Simulation summary

## layered Ruddlesden-Popper perovskite Ca3Sn2O7, relaxed to zero stress
DFT-LDA results
remark: not checked against measurements
energy relative to 2 perovskite CaSnO3 + 1 rock-salt CaO: 149.7 meV per formula unit